Calculated properties

We ran r²SCAN+U+rVV10 on Rb2Fe2Cl7 (space group C2/m) and found that its magnetization M is 0.00 μ_B/atom.
We ran r²SCAN on Fr2KGdF6 (space group P-1, No. 2) and found that its electric field gradient Vzz at Gd is 0.12 ×10²¹ V/m², its EFG asymmetry parameter η at the Gd site is 0.22, its magnitude of the Gd quadrupole coupling constant is 3.69 MHz and its highest-frequency Gd NQR line is 1.86 MHz.
When Ca8AgN4 (space group I4/m) is calculated with r²SCAN, the first-neighbor distance r(Ca–N) is 2.39 Å and the first-neighbor distance r(Ag–Ca) is 3.57 Å.
When SnSbAs (space group Imm2, No. 44) is calculated with r²SCAN+rVV10, the shear modulus μ is 27.2 GPa, the elastic modulus is 70.2 GPa, the negative ratio of transverse to axial strain is 0.29, the density is 6.63 g/cm³, the K is 52.8 GPa and the universal anisotropic index is 3.5.
We ran r²SCAN on TiWIr6 (space group P-6m2, No. 187) and found that its interband contribution to ε2 at 0.5 eV is 33, its interband contribution to ε2 at 0.75 eV is 33, its interband contribution to ε2 at 1 eV is 28, its interband contribution to ε2 at 1.25 eV is 27, its interband contribution to ε2 at 1.5 eV is 32 and its interband contribution to ε2 at 2 eV is 33.
When ZrRhPd (space group Cmmm) is calculated with r²SCAN, the ρλ figure of merit along the worst transport axis is 27.3 ×10⁻¹⁶ Ω m².
We ran r²SCAN on Ta2Nb9 (space group C2/m, No. 12) and found that its hyperbolic window width is 0.00 eV and its ⟨ε2^inter⟩ (800–2500 nm) is 12.
We ran r²SCAN on LaNi2Ga3 (space group P6/mmm) and found that its interband contribution to ε2 at 3 eV is 9.5 and its interband contribution to ε2 at 5 eV is 9.7.
When TiWMnFe (space group F-43m, No. 216) is calculated with r²SCAN, the real part of the dielectric constant at a wavelength of 633 nm is 13 and the ε2 at 633 nm is 42.
We ran HSE06 on CsCoF4 (space group P-1, No. 2) and found that its computed bandgap is 4.12 eV.
When KCuC2 (space group P42/mmc, No. 131) is calculated with r²SCAN, the K 3p electron count per atom (filled states) is 6.0, the barycentre of the filled part of the K 3p band referenced to the valence band edge Ev is -13.19 eV, the Cu 3d electron count per atom (filled states) is 9.6, the barycentre of the filled part of the Cu 3d band referenced to the valence band edge Ev is -1.26 eV, the C 2p electron count per atom (filled states) is 3.3 and the barycentre of the filled part of the C 2p band referenced to the valence band edge Ev is -2.85 eV.
We ran r²SCAN+U on MgCrF5 (space group P21/c, No. 14) and found that its formation energy per atom is -3.33 eV atom⁻¹.